r2SCAN meta-GGA predicts that the Ta-W-Mo compound Ta4WMo [P4/mmm] has a superconducting critical temperature Tc at μ* = 0.10 of 4.5 K and a superconducting critical temperature Tc at μ* = 0.16 of 2.2 K.